Cd2B (P-3m1)
functional: DFT-LDA
min. optical phonon freq. at Γ (imag. as negative): 28.82 cm-1

ZrNi₂Si₂ (I4/mmm), under uniaxial strain of +0.75% in the [001] direction
functional: r²SCAN
room-temperature resistivity: 13 micro-ohm cm

Lu₂Ti₂O₇ (C2/m)
functional: PBEsol+DMFT
maximum long-time d-shell magnetic moment in the paramagnetic phase: 0.000 μB
max. instantaneous d moment: 1.196 μB

NaPtPO₄ (I4/mcm)
functional: r2SCAN+D3(BJ)-ATM
ΔEf: -1.7 eV/atom

Zr2PdAg3In2 (P-4m2)
functional: GGA-PBEsol
ΔEf: -0.3 eV/atom

InAlSb₂ (R3m), under uniaxial strain of +1.6% in the [112̄0] direction
functional: PET-OMAD-S (machine-learned potential)
remark: without LO-TO splitting
maximum zone-center phonon frequency (no LO-TO splitting): 308 cm-1

BeZn3S4 (R3m), +2.4% uniaxial strain along [1-100], other dimensions held
functional: GGA-PBEsol
remark: without LO-TO splitting
maximum zone-center phonon frequency (no LO-TO splitting): 583 cm-1

GaAlBi2 (R3m)
functional: r²SCAN
theoretical band-gap energy: 0.0 eV

ScZr₂N₃ (P3̄m1)
functional: AM05
average volume per atom: 12 Å3/atom

CsRbLi₂BrCl₃ (Cm)
functional: HSE06+BSE
electron–hole binding energy of the lowest direct excitonic state: 0.998 eV
first bright exciton energy EX: 4.752 eV
refractive index at 589 nm including excitonic effects: 1.722

Sr2AlNbO6 (Fm-3m), +1.6% uniaxial strain along [110]
functional: r2SCAN+D3(BJ)-ATM
E(ε) − E(0): 2.752 meV/atom
uniaxial stress σ (positive in tension): 4.666 GPa

WIr₂ (Cmcm), lattice parameters set to WNi₂ values
functional: DFT-LDA
near-Fermi-level density of states (DOS, window half-width ≈ 0.2 eV): 0.531 states/eV per atom